ZrNb₃C₃ (space group No. 160) | MS0 | calculated bandgap energy: 0.00 eV
SnPbGe2Si8 (space group P1), +2.4% biaxial strain in the (010) plane | GGA-PBEsol | calculated bandgap energy: 0.00 eV
SrMo₂Si₂C (space group No. 123) | BEEF-vdW | calculated bandgap energy: 0.00 eV
NbIrSn (space group No. 216), -1.6% biaxial strain in the (001) plane | DD-r2SCANH | calculated bandgap energy: 1.01 eV